Calculated properties

Formula; Space group; System; Theory; Remark; Result
alpha-quartz SiO2; #154; phosphorus-on-silicon substitution adjacent to the oxygen vacancy (P_Si–V_O), charge +1, C1 symmetry, local vibrational mode: the only one, mainly a stretch of O-P, in a phonon gap; PBEsol at r²SCAN's lattice; its lab check passed, but had no case like this; ω_harm 992 cm^-1
Si(001)-2×1 surface without adsorbates; -; "band of the rock of GeH2 bonded to Ge and Si (mixed with the rock of GeH2 bonded to Ge; motion of the slab's own bonds; one mode per cell) at the reacting site after the step Ge2H6(g) → Ge2H5* + H* (at neighbouring atoms of two dimers in one row (bare Si and bare Si)), cell covering 2.4 square nanometres"; r²SCAN+rVV10; "the product may have lower forms; less sure, as it couples to atoms that were held"; harmonic vibrational wavenumber ν̃ 431 cm^-1